{"compound": "HfTi4C5", "space_group": "I4/mmm", "system": "neutral C vacancy (next to 4 Hf and 2 Ti), 50-atom cell", "method": "DFT-r2SCAN", "mean outward shift of the defect site's first shell of neighbours [Å]": 0.061, "largest shift of a host atom [Å]": 0.133}
{"compound": "tetragonal Ca2Cu3ZnGa4", "space_group": "P-4m2", "system": "Ca_Ga (q = 0) center (site 2 of 3), calculated in a cell of 30 atoms", "method": "DFT-r2SCAN", "mean outward shift of the defect site's first shell of neighbours [Å]": 0.221, "largest shift of a host atom [Å]": 0.263}
{"compound": "rhombohedral ordered In0.75Al0.25As", "space_group": "R3m", "system": "V_As (q = 0) center (site 6 of 8), calculated in a cell of 48 atoms", "method": "DFT-r2SCAN", "mean outward shift of the defect site's first shell of neighbours [Å]": -0.355, "largest shift of a host atom [Å]": 0.375}
{"compound": "orthorhombic Pd6AuCu2Sn3", "space_group": "Pmmm", "system": "Cu_Sn (q = 0) center (next to 2 Au, 2 Cu and 8 Pd), calculated in a cell of 24 atoms", "method": "DFT-r2SCAN", "mean outward shift of the defect site's first shell of neighbours [Å]": -0.047, "largest shift of a host atom [Å]": 0.202}
{"compound": "tetragonal MnCo2Ga4", "space_group": "P4/mmm", "system": "Mn_Co (q = 0) center (8-fold site), calculated in a cell of 28 atoms", "method": "DFT-PBEsol", "mean outward shift of the defect site's first shell of neighbours [Å]": 0.015, "largest shift of a host atom [Å]": 0.044}
{"compound": "triclinic ordered In0.6Ga0.4P0.8Sb0.2", "space_group": "P1", "system": "Ga_Sb (q = 0) center, calculated in a cell of 40 atoms", "method": "DFT-r2SCAN", "mean outward shift of the defect site's first shell of neighbours [Å]": -0.132, "largest shift of a host atom [Å]": 0.241}
{"compound": "MgY2ZrO6", "space_group": "P21/c", "system": "neutral O vacancy (site 3 of 3), 40-atom cell", "method": "DFT-r2SCAN", "mean outward shift of the defect site's first shell of neighbours [Å]": 0.026, "largest shift of a host atom [Å]": 0.104}
{"compound": "orthorhombic Mg5Sc3", "space_group": "Cmmm", "system": "V_Mg (q = 0) center (site 3 of 3), calculated in a cell of 32 atoms", "method": "DFT-r2SCAN", "mean outward shift of the defect site's first shell of neighbours [Å]": -0.050, "largest shift of a host atom [Å]": 0.425}